Computed values

Calculations on MgO(110) surface [F-43m, cubic] (slab thickness = 16.3 Å) with DFT-r2SCAN yield a conduction band minimum below the vacuum level of 2.2 eV. When MgO (Fm-3m) is measured, the electron affinity is 1 eV.
Calculations on Rb2SnO2(100) surface [P212121, orthorhombic] (slab thickness = 5.9 Å) with HSE06+D3(BJ) yield a conduction band minimum below the vacuum level of 0.7 eV.
Calculations on wurtzite GeC(10-10) surface (H-passivated thin film, t = 11.2 Å) with DFT-PBEsol yield a conduction band minimum below the vacuum level of 1.9 eV.
Calculations on α-cristobalite-like CO2(100) surface (slab thickness = 4.1 Å) with DFT-PBE yield a conduction band minimum below the vacuum level of 3.4 eV.
With DFT-HSE06, we obtain for Al2NP(11-20) surface [P3m1, trigonal] (slab thickness = 10.5 Å) a conduction band minimum below the vacuum level of 3.6 eV.
Calculations on the (010) surface of InGa2AlP4 [Cm] (5.9 Å film) with DFT-PBEsol yield a conduction band minimum below the vacuum level of 4.5 eV.
With DFT-PBE, we obtain for a thin (001)-oriented layer of HfO2 (≈8 Å thick, Hf → V substitution at the outermost Hf sites) a conduction band minimum below the vacuum level of 4.1 eV.
Calculations on an atomically thin sheet of ordered InTe0.5Se0.25S0.25 [Cm, monoclinic] (thickness of 2 layers) with DFT-r2SCAN (remark: doubtful) yield a conduction band minimum below the vacuum level of 4.2 eV.
Calculations on an atomically thin sheet of ordered PbSnSe0.5S2.5 with DFT-PBE (remark: doubtful) yield a conduction band minimum below the vacuum level of 6.4 eV.
With DFT-PBEsol, we obtain for the (101) surface of InTe [I4/mcm] (5.4 Å film) a conduction band minimum below the vacuum level of 4.1 eV.
Calculations on wurtzite InN(10-10) surface (slab thickness = 15.5 Å) with DFT-PBE yield a conduction band minimum below the vacuum level of 5.0 eV. Experimentally, InN (P63mc) has an electron affinity of 5.8 eV (approximate value).
Calculations on α-Ge(001) surface (H-passivated thin film, t = 5.7 Å) with DFT-PBE yield a conduction band minimum below the vacuum level of 3.2 eV.
With DFT-PBE, we obtain for ferroelectric orthorhombic ZrO2(100) surface (slab thickness = 5.3 Å) a conduction band minimum below the vacuum level of 3.4 eV. In the lab, ZrO2 (phase not stated) shows an electron affinity of 2.07 eV.
Calculations on S on the Cl site (S(Cl)) in a sheet of CdCl2 (on 1 of 24 sublattice sites) with DFT-r2SCAN (remark: doubtful) yield a conduction band minimum below the vacuum level of 6.7 eV.
Calculations on a sheet of SnSb2Te4 [R-3m] (2 layers) with r²SCAN+rVV10 yield a conduction band minimum below the vacuum level of 4.2 eV.
With HSE06+D3(BJ), we obtain for the (110) face of tiemannite (HgSe) (slab thickness = 6.6 Å) a conduction band minimum below the vacuum level of 4.5 eV.
Calculations on an atomically thin sheet of ordered InTe0.5Se0.5 [R3m, rhombohedral] (1-layer) with PBE+D3(BJ) (remark: doubtful) yield a conduction band minimum below the vacuum level of 4.2 eV.
Calculations on ordered Cd0.75Zn0.25Se0.5Te0.5(010) surface [Cm, monoclinic] (slab thickness = 8.9 Å) with PW91 yield a conduction band minimum below the vacuum level of 4.1 eV.
With DFT-PBEsol, we obtain for rocksalt BaO(110) surface [Fm-3m, cubic] (slab thickness = 6.0 Å) a conduction band minimum below the vacuum level of 1.7 eV. Experiment gives BaO (Fm-3m) an electron affinity of 1 eV (single crystal, approximate value, optical).
Calculations on wurtzite AlAs(10-10) surface [P63mc, hexagonal] (slab thickness = 13.9 Å) with DFT-PBEsol yield a conduction band minimum below the vacuum level of 4.0 eV. Experiment gives AlAs (zincblende, F-43m) an electron affinity of 3.51 eV (298 K).
Calculations on ordered In0.5Ga0.5N(11-20) surface [P3m1, trigonal] (slab thickness = 6.7 Å) with HSE06@PBE yield a conduction band minimum below the vacuum level of 4.4 eV.
Calculations on InGa2SbAs2(11-20) surface [P3m1, trigonal] (slab thickness = 8.4 Å) with DFT (LDA) yield a conduction band minimum below the vacuum level of 4.2 eV.
Calculations on the (11-20) surface of SnSi2Ge3 [P3m1] (8.0 Å film, hydrogen-capped) with DFT-HSE06 yield a conduction band minimum below the vacuum level of 3.1 eV.
Calculations on the (0001) surface of alpha-quartz SiO2 [P3221] (5.5 Å film) with PBE+D3(BJ) yield a conduction band minimum below the vacuum level of 4.7 eV. Experimentally, SiO2 (amorphous) has an electron affinity of 0.9 eV (298 K).
With DFT-HSE06, we obtain for ordered In0.8Al0.2As(010) surface [Cm, monoclinic] (slab thickness = 4.3 Å) a conduction band minimum below the vacuum level of 3.3 eV.
Calculations on Al3B2P5(100) surface [Imm2, orthorhombic] (slab thickness = 7.2 Å) with HSE06@PBE yield a conduction band minimum below the vacuum level of 4.3 eV.
With DFT-HSE06, we obtain for ScGaAlN3(010) surface [Imm2, orthorhombic] (slab thickness = 4.4 Å) a conduction band minimum below the vacuum level of 2.1 eV.
Calculations on MgCd2SeTe2(11-20) surface [P3m1, trigonal] (slab thickness = 4.5 Å) with DFT (LDA) yield a conduction band minimum below the vacuum level of 3.7 eV.
With DFT-r2SCAN, we obtain for β-Si3N4(0001) surface (slab thickness = 7.3 Å) a conduction band minimum below the vacuum level of 3.8 eV. As measured, Si3N4 (amorphous) has an electron affinity of 2.1 eV.
With DFT (LDA), we obtain for BaAg2TiS4(010) surface [I222, orthorhombic] (slab thickness = 3.5 Å) a conduction band minimum below the vacuum level of 4.4 eV.
With DFT-HSE06, we obtain for an atomically thin sheet of MgSn2Ge3O6 (remark: doubtful) a conduction band minimum below the vacuum level of 2.4 eV.
Calculations on an atomically thin sheet of 4H-SnS2 (thickness of 3 layers) with HSE06@PBE yield a conduction band minimum below the vacuum level of 5.1 eV. Experiment gives SnS2 (P-3m1) an electron affinity of 4.16 eV (single crystal, 300 K, slight surface contamination, possible band bending, XPS and IPES).